Calculated properties

Ba4PdAu in C2/c / r2SCAN+rVV10 / mean atomic volume 46 Å3/atom
MnFe2Ga in Fm-3m / PBEsol+SOC (remark: not the ground state) / magnetic moment per atom 0.5 μ_B/atom
CoAuCu4Sn6 in P-3m1 / PBEsol / lattice parameter a 4.087 Å / unit-cell edge length c 15.38 Å / density 9.121 g/cm3 / mean nearest-neighbour (NN) spacing 2.583 Å / shortest nearest-neighbor distance 2.467 Å
Rb4AlIn2GaAs4O2 in P1 / HSE06 / enthalpy of formation -0.9 eV/atom
CuMnBiSe3 in P21/m, (100) surface, 15.1 Å film / HISS (remark: not the ground state) / calculated VBM–CBM gap 0.9 eV
InSnSb (11-20) surface in R3m, film thickness 4.2 Å / PBEsol (remark: doubtful) / DOS near EF (about ±0.2 eV) 0.398 states/eV per atom
Mo3Pt2Cu3 in P-4m2, neutral Mo_Cu (next to 4 Cu, 4 Mo and 4 Pt), 32 atoms per supercell / r2SCAN+SOC / DOS near EF (about ±0.4 eV) 0.587 states/eV per atom
copper tungstate (001) surface in P21/c, film thickness 10.5 Å / N12 (remark: not the ground state) / magnetic moment per atom 0.2 μ_B/atom
A15 V3Al, Sn_Al, 1-in-8 replacement / optB88-vdW / DOS near EF (about ±0.4 eV) 1.472 states/eV per atom
CdTaNbO6 in Cm / MS-PBEl (remark: doubtful) / directional harmonic mean hole mass ⟨1/mh*⟩⁻¹ 1.283 m₀
ScPt7 in Fm-3m, Pd_Pt (next to 10 Pt and 2 Sc), 1-in-28 replacement / HSE06 / DOS near EF (about ±0.4 eV) 0.726 states/eV per atom
GaAl3As2P2 in Pm / MS2 / enthalpy of formation -0.6 eV/atom
MgIrAgIn in F-43m, (110) surface, 6.8 Å film / r2SCAN+SOC (remark: doubtful: it includes the strain energy of another functional's geometry) / surface formation energy 1.1 J/m²
MgSn4ZnO6, neutral Va_Sn (site 1 of 4) in a sheet, 36 atoms per supercell / LDA / net spin magnetic moment per cell 2 μ_B / maximum site-projected spin moment 0.465 μ_B
MgYAlGe2 in P3m1, (11-20) surface, 8.5 Å film / r2SCAN+SOC (remark: doubtful: it includes the strain energy of another functional's geometry) / surface formation energy 1.1 J/m²
MgNiP (100) surface in P4/nmm, film thickness 9.4 Å / r2SCAN / surface formation energy 1.2 J/m²